compound	space group	case	theory	remark	result
tetragonal Mo1 Si2	I4/mmm	C11b, compression ∥ [100], all other σij = 0	r²SCAN	-	d(Si–Si) of the most stretched bond at a compressive strain of 0% 2.575 angstrom; d(Si–Si) of the most stretched bond at a compressive strain of 0.8% 2.579 angstrom; d(Si–Si) of the most stretched bond at a compressive strain of 2% 2.584 angstrom; d(Si–Si) of the most stretched bond at a compressive strain of 4% 2.594 angstrom; d(Si–Si) of the most stretched bond at a compressive strain of 6% 2.606 angstrom; d(Si–Si) of the most stretched bond at a compressive strain of 8% 2.619 angstrom
clean C54-TiSi2(001)	-	surface Ti atom (bonded to 6 Si, and to 2 O of the adsorbate; 0.1 Å above the adsorbate-free surface's top heavy atom) beside intact adsorbed RuO4, adsorbed at an areal density of 0.64/nm²	PBEsol ΔSCF on r2SCAN+rVV10 geometries	its lab check passed, but had no case like this; the thin slab distorts; the surface is metastable, as it has a lower form; partly dissociated, with a bond stretched by over 18%; its calibration, in a metal, may not carry over; at best metastable, as a reacted form is lower; a bond of the surface opens	Ti 2p3/2 BE (vs. EF, one-point calibration to experiment) 454.32 eV
an O vacancy with added H near the interface of amorphous SiO2 on amorphous InGaZnO4 (model 2)	-	0.5 Å into the amorphous SiO2 from interface 2	r²SCAN	one site in one model; includes a wider rearrangement of the stack; the passivant doesn't stay bonded at the defect; binding against interstitial H probably comes from the glass's unlike sites, not an attraction; its depth differs with its charge; not checked against measurements	H binding energy relative to interstitial H 5.0 Å into a-SiO2, positive if bound, EF at midgap of a-InGaZnO4 0.69 eV
Cu2O(100) with 5.6 bridging OH/nm² (model of native copper oxide)	-	reaction Hf(NMe2)4 → Hf(NMe2)3* + NMe2* (Hf(NMe2)4 = tetrakis(dimethylamido)hafnium) at a full inhibitor layer of 3-hexyne (bound by hexyne + H* → C6H11*; 2.8 per nm²), less one molecule per cell,, 1.43 nm² slab cell, gas phase at 10 Pa	transition-state theory on r2SCAN+rVV10	not checked against measurements; an unconfirmed saddle; with estimated vibrations	log10 of the pre-exponential factor for the reaction from the adsorbed state in s⁻¹ at 250 °C 8.6; log10 k_fwd (k_fwd in s⁻¹, adsorbed reactant) at 250 °C 0.4
the gas-phase dissociation ICl3⁺ (rearranged) → ICl2⁺ + Cl	-	-	ωB97M-V//ωB97X-D3(BJ)	not checked against measurements	dissociation energy at 0 K 1.05 eV
reaction Ru(EtCp)2(g) + 37/2 O2(g) → Ru(s) + 14 CO2(g) + 9 H2O(g)	-	-	RPBE//rev-vdW-DF2	this method missed its lab check, putting depositions too far uphill	reaction energy (electronic) -75.08 eV; ΔrG at 200 °C, pi = 1 bar for every gas -76.73 eV; ΔrG at 300 °C, pi = 1 bar for every gas -77.16 eV; ΔrG at 400 °C, pi = 1 bar for every gas -77.61 eV
the aqueous oxidation of the Si-B bond of SiH2(OH)-BH3⁻ (a cluster model of boron-doped silicon) by HO2⁻	-	3 further explicit waters, etchant at 1 mol/L, one-step oxidation	ωB97M-V/C-PCM//B3LYP-D4	this method missed its lab check; continuum solvation is poor at so high a charge	ΔG(separated reactants → reactant complex) at 25 °C 16.8 kJ/mol; Gibbs energy of the transition state relative to the separated reactants (Si-O forms, B-O forms, Si-B breaks, O-O breaks and H transfer, 25 °C) 87.2 kJ/mol; ΔG of the product complex vs. separated reactants (25 °C) -473.9 kJ/mol
In-deficient site (V_In) with added H close to the a-Al2O3/a-In3GaZn2O8 interface	-	2.3 Å deep in a-In3GaZn2O8, measured from interface 1	r²SCAN	one site in one model; shallow levels aren't counted; the passivant doesn't stay bonded at the defect; the defect moves or rebonds away from this site; includes a wider rearrangement of the stack	stable charge state at the a-In3GaZn2O8 VBM 1 e; q(EF = E_CBM), a-In3GaZn2O8 -2 e
O1 Zn1	-	N_O–v_Zn center, charge -2, spin 1/2, about Cs symmetry, nucleus: N with 3 Zn at 1.90 to 1.91 Å, part of the defect and with the most spin	HSE06	-	a_iso(¹⁴N) 35.6 MHz; dipolar hyperfine coupling T of ¹⁴N (A∥ = A_iso + 2T) 39.2 MHz; CQ(¹⁴N) 4.95 MHz; η_EFG 0.02; atomic spin population (Voronoi partitioning) 0.901 electrons; integrated s spin density inside the atomic PAW sphere 0.024 electrons
non-defect Ge–Ge bond near the interface of Ge(001) covered by GeO2	-	1.1 Å into the Ge from interface 1, total charge 0, reaction: among the atoms of Ge-Ge + NH3, a step that breaks Ge-Ge, Ge-Ge, Ge-N and N-H and forms Ge-H, Ge-N and Ge-H	r2SCAN+rVV10 + transition-state theory with a kT/h prefactor	one path at one site in one model; a more direct path may be much lower; not checked against measurements	log₁₀ of the forward reaction rate (s⁻¹) including zero-point energy at 125 °C -23.8; log₁₀ of the forward reaction rate (s⁻¹) including zero-point energy at 400 °C -8.6; log10 kr (s⁻¹, ZPE-corrected, T = 125 °C) 6.9; log10 kr (s⁻¹, ZPE-corrected, T = 400 °C) 9.6
hydroxylated monoclinic HfO2 (-111) facet with 2.3 terminal OH and 2.3 μ-OH groups per nm²	-	O atom (bonded to H and P; donating an H bond to O; O-P 1.55 Å) of intact adsorbed BuPO3H2, adsorbed at an areal density of 0.76/nm²	r2SCAN ΔSCF on r2SCAN+rVV10 geometries	not checked against measurements; at best metastable, as a reacted form is lower	core-level O 1s binding-energy shift (relative to O bonded to H and P in gaseous BuPO3H2) -2.09 eV; initial-state part of the O 1s shift (relative to O bonded to H and P in gaseous BuPO3H2) -0.58 eV; final-state (screening) part of the O 1s shift (relative to O bonded to H and P in gaseous BuPO3H2) -1.51 eV
a-HfAl2O5	-	reaction Al-O + NH3 → Al-NH2 + H-O of one molecule with one Al-O bond, at one 1.79 Å bond picked as typical, with the attacked Al bonded to 4 O, and the leaving O to 1 Al and 2 Hf at angles of 120° and 128° to the bond, in the product	r2SCAN+rVV10	a learned potential made the glass; other bonds change too; the attacked bond doesn't fully break	net Bader charge of the aluminum atom under attack 2.50 e; AIM charge on the departing oxygen atom -1.42 e; partial charge (Bader) on the molecule's N -1.53 e; Bader charge q(H) of the transferred atom 0.63 e
enol tautomer of acetylacetone on pristine InP(110)	-	adsorbed without dissociation, 0.68/nm²	ωB97M-V//r2SCAN+rVV10	the same calculation in r2SCAN+rVV10 missed its lab check	electronic adsorption energy ΔE_ads, exothermic negative -1.21 eV
clean Ge(001) 2×1	-	reaction P (adatom) + Ge (top layer) → P (top layer) + Ge (adatom) (incorporation of an adatom), periodic surface cell, 2.56 nm²	r2SCAN+rVV10	-	mean bond length ⟨d(P–host)⟩ in the adatom configuration 2.36 angstrom; average distance from the top-layer P atom to its bonded host neighbors 2.39 angstrom
quartz (SiO2)	P3_221	point defect N_i, overall spin moment 0 μB when the defect charge is -1, 1 μB when it is -2, metastable arrangement when it is -1	HSE06	one charge is never the lowest (negative U)	generalized coordinate change ΔQ, charge states -1/-2 6.35 amu^½ Å; largest atomic displacement between the -1 and -2 charge states 0.78 angstrom
amorphous In-Zn oxide (In:Zn = 2:1)	-	O atom (bonded to 2 In and 2 Zn; 3.26 Å from the defect) at an O vacancy holding one H (charge -1; as H on metal; the missing O was bonded to 3 In and 1 Zn; nearest metals In at 1.8 Å, In at 2.0 Å, Zn at 2.1 Å, In at 3.2 Å and In at 3.4 Å)	HSE06 on r2SCAN geometries	such values missed their lab check; a learned potential made the glass; it may ionize in a larger cell; metals trap two of the electrons, and in HSE06 such forms are almost never as stable as charge +1; includes a lasting rearrangement of the glass	¹⁷O C_Q 1.97 MHz
free pair of neutral boron and calcium atoms	-	lowest-energy state found, zero impact parameter, as a function of c.m. collision energy	scalar-relativistic ωB97M-V	not checked against measurements	distance of closest approach at 1 eV 1.823 angstrom; distance of closest approach at 3 eV 1.610 angstrom; distance of closest approach at 10 eV 1.241 angstrom; distance of closest approach at 30 eV 0.972 angstrom; distance of closest approach at 100 eV 0.725 angstrom; distance of closest approach at 300 eV 0.4941 angstrom
slab of Ge(111) whose top-layer atoms are each capped with one F	-	etch step (*Ge)3GeF + HF(g) → (*Ge)2GeF2 + *GeH (HF breaking the Ge-Ge back bond), supercell cross-section 1.25 nm²	r2SCAN+rVV10	-	length of the newly formed Ge–F bond in the product 1.74 angstrom; length of the newly formed Ge–H bond in the product 1.54 angstrom
free-standing (011) slab of polar orthorhombic (Pca21) ZrO2 with 8 cation layers	-	polar axis along c, NH substituted for O, 1 per face per 38 Å² cell, face polarity as cut	r2SCAN on r2SCAN+rVV10 geometries	not checked against measurements	energy of the uncleaved crystal above the bulk monoclinic phase (space group P21/c) 50.0 meV per cation
transition state of the gas-phase reaction MoH2Cp2 + HOSiH2OSiH2OH → MoH(OSiH2OSiH2OH)Cp2 + H2	-	singlet path; second reactant: a molecular model of a pair of neighbouring silanols; surface modeled: silica	ωB97X-D3(BJ)	-	breaking Mo–H bond length 2.41 angstrom; order of the breaking molybdenum-hydrogen bond from Mayer analysis 0.20; breaking H–O bond length 1.89 angstrom; order of the breaking hydrogen-oxygen bond from Mayer analysis 0.00; Mo-O distance (forming bond) 2.79 angstrom; MBO of the forming Mo–O bond 0.15
free-standing (001) slab of polar orthorhombic (Pca21) Hf0.5Zr0.5O2 with 6 cation layers	-	alternating hafnium and zirconium planes, polar direction c, 1 by 2 cell of area 53 Å² in which the positive face gains 1 F⁻ and the negative face has 1 O replaced by F	LDA on r2SCAN+rVV10 geometries	not checked against measurements; includes the effect of the field from its faces' net charge	surface excess energy per unit area, averaged over the top and bottom surfaces and referenced to the crystal and free HF and H2O at 0 K 1.622 J/m^2; relative energy (references: monoclinic P21/c bulk, free HF and free H2O, 0 K) 490.2 meV per cation
free pair of neutral helium and tungsten atoms	-	state: lowest found, ratio: interaction energy / unscreened nuclear repulsion energy	scalar-relativistic r2SCAN	not checked against measurements; lacks spin-orbit coupling, which matters here	Coulomb screening factor for atoms 1.2 Å apart 0.00491; Coulomb screening factor for atoms 1.3 Å apart 0.00347; Coulomb screening factor for atoms 1.4 Å apart 0.00254; Coulomb screening factor for atoms 1.5 Å apart 0.00195; Coulomb screening factor for atoms 1.6 Å apart 0.00148; Coulomb screening factor for atoms 1.8 Å apart 0.000868
gas-phase reaction Al(C2H5)2(MeCp) → AlH(C2H5)(MeCp) + C2H4	-	-	PBE0-D3(BJ)	the same calculation in ωB97M-V missed its lab check on main-group barriers	transition-state enthalpy relative to reactants at 298 K, one step 153.9 kJ/mol; single-step activation entropy at 298 K and 1 bar -9 J/(mol K)
amorphous In-Ga-Zn-O (In:Ga:Zn = 3:2:1)	-	Zn atom (bonded to 4 O; 3.99 Å from the defect) at an O vacancy holding two H (charge +2; as one H on metal and a hydroxyl; the missing O was bonded to 2 In and 1 Zn; nearest metals In at 1.9 Å, Zn at 2.3 Å, In at 2.6 Å, Ga at 2.9 Å and Ga at 3.3 Å)	r²SCAN	not checked against measurements; a learned potential made the glass; without the cell's charged background, about 0.2 eV higher per unit of positive charge; with the core hole its sign may differ	ΔEB(Zn 1s, initial state) with respect to the pristine-film Zn average 0.53 eV; initial-state Zn 1s core-level shift (CLS) from the same atom's binding energy in the pristine structure 0.01 eV